Calculated properties

interstitial H in amorphous In-Al-Zn oxide (In:Al:Zn = 3:1:2), 154-atom sample no. 4, Fermi level at the conduction band minimum, against ½H2 by HISS (remark: a learned potential made the glass; not checked against measurements) → formation energy at the most stable site in charge state +1 -0.84 eV, ΔE$_{f}$(q = -1) at the lowest-energy site, with q = -1 limited to the hydride 0.52 eV
oxygen vacancy in low-density amorphous InGaZnO$_{4}$ (5.53 g/cm³), model 5 (168 atoms/cell), Fermi level at E$_{C}$, reservoir ½O$_{2}$ by HISS (remark: a learned potential made the glass; not checked against measurements; corrected for the glass's own relaxation) → formation energy at the most stable site in charge state +2 3.15 eV
interstitial H in amorphous In-Hf-Zn oxide (In:Hf:Zn = 3:1:2), 145-atom sample no. 5, Fermi level at the conduction band minimum, against ½H2 by r2SCAN (remark: a learned potential made the glass; not checked against measurements; includes a lasting rearrangement of the glass) → most-stable-site formation energy (charge -1, OH plus two adjacent trapped electrons) -0.12 eV
interstitial H in amorphous In-Hf oxide (In:Hf = 5:1), 155-atom sample no. 4, Fermi level at the conduction band minimum, against ½H2 by HSE06 (remark: a learned potential made the glass; not checked against measurements; includes a lasting rearrangement of the glass) → most-stable-site formation energy (charge -1, OH plus two adjacent trapped electrons) -0.79 eV
H interstitial in amorphous SnO$_{2}$, model 3 (156 atoms/cell), Fermi level at E$_{C}$, reservoir ½H$_{2}$ by HSE06 (relaxed in HSE06) (remark: a learned potential made the glass; not checked against measurements; includes a lasting rearrangement of the glass) → most-stable-site formation energy (charge -1, OH plus two adjacent trapped electrons) -0.05 eV
H interstitial in amorphous Ga-Zn-O (Ga:Zn = 2:1), model 4 (168 atoms/cell), Fermi level at E$_{C}$, reservoir ½H$_{2}$ by DD-PBE0 (remark: a learned potential made the glass; not checked against measurements) → formation energy at the most stable site in charge state +1 0.03 eV
H_i in a-In-Ga-Zn-O (In:Ga:Zn = 2:1:1), model 5 (171 atoms/cell), Fermi level at E$_{C}$, reservoir ½H$_{2}$ by HSE06 (remark: a learned potential made the glass; not checked against measurements) → ΔE$_{f}$(q = -1) at the lowest-energy site, with q = -1 limited to the hydride 0.75 eV
H interstitial in amorphous Sn-Zn-O (Sn:Zn = 1:1), model 5 (155 atoms/cell), Fermi level at E$_{C}$, reservoir ½H$_{2}$ by HSE06 (remark: a learned potential made the glass; not checked against measurements) → formation energy at the most stable site in charge state +1 -1.14 eV, ΔE$_{f}$(q = -1) at the lowest-energy site, with q = -1 limited to the hydride 0.79 eV
oxygen vacancy point defect in non-crystalline In$_{2}$O$_{3}$, model 4 (180 atoms/cell), Fermi level at E$_{C}$, reservoir ½O$_{2}$ by HISS (remark: a learned potential made the glass; not checked against measurements) → formation energy at the most stable site in charge state +2 1.56 eV
H interstitial in amorphous In-Sn-O (In:Sn = 5:1), model 1 (155 atoms/cell), Fermi level at E$_{C}$, reservoir ½H$_{2}$ by HSE06 (relaxed in HSE06) (remark: a learned potential made the glass; not checked against measurements) → formation energy at the most stable site in charge state +1 -1.77 eV, ΔE$_{f}$(q = -1) at the lowest-energy site, with q = -1 limited to the hydride 1.19 eV
H_i in a-In-Ga-Mg-O (In:Ga:Mg = 1:1:1), model 2 (154 atoms/cell), Fermi level at E$_{C}$, reservoir ½H$_{2}$ by HISS (remark: a learned potential made the glass; not checked against measurements) → formation energy at the most stable site in charge state +1 -0.19 eV, ΔE$_{f}$(q = -1) at the lowest-energy site, with q = -1 limited to the hydride 0.13 eV
oxygen vacancy (V_O) in amorphous indium zinc oxide with In:Zn = 1:1, model 3 (162 atoms/cell), Fermi level at E$_{C}$, reservoir ½O$_{2}$ by HSE06 (relaxed in HSE06) (remark: a learned potential made the glass; not checked against measurements) → formation energy at the most stable site in charge state 0 2.23 eV
oxygen vacancy (V_O) in amorphous indium zinc oxide with In:Zn = 1:2, model 5 (156 atoms/cell), Fermi level at E$_{C}$, reservoir ½O$_{2}$ by r2SCAN (remark: a learned potential made the glass; not checked against measurements) → formation energy at the most stable site in charge state +2 1.45 eV
interstitial H in amorphous In-Ga-Sn oxide (In:Ga:Sn = 4:1:1), 155-atom sample no. 2, Fermi level at the conduction band minimum, against ½H2 by r2SCAN (remark: a learned potential made the glass; not checked against measurements; includes a lasting rearrangement of the glass) → most-stable-site formation energy (charge -1, OH plus two adjacent trapped electrons) -0.10 eV
H interstitial in amorphous In-Sn-O (In:Sn = 9:1), model 6 (153 atoms/cell), Fermi level at E$_{C}$, reservoir ½H$_{2}$ by DD-PBE0 (remark: a learned potential made the glass; not checked against measurements; includes a lasting rearrangement of the glass) → most-stable-site formation energy (charge -1, OH plus two adjacent trapped electrons) 0.01 eV
H interstitial in amorphous In-Ge-O (In:Ge = 5:1), model 2 (155 atoms/cell), Fermi level at E$_{C}$, reservoir ½H$_{2}$ by HSE06 (remark: a learned potential made the glass; not checked against measurements; includes a lasting rearrangement of the glass) → most-stable-site formation energy (charge -1, OH plus two adjacent trapped electrons) 0.05 eV